Simulation summary

HISS gives a C–H defect pair (C_O–H_i) in baddeleyite-type hafnium(IV) oxide (oxygen site having 3 hafnium neighbours, mean distance 2.08 Å, excess of spin-up over spin-down worth 1 μB at charge +2 and 0 μB at charge +1) (remark: it has rearranged away from the named sites; one charge is never the lowest (negative U); the host also self-traps holes; such values missed their lab check) an emission FWHM at 0 K for hole capture in charge state +1 of 0.57 eV.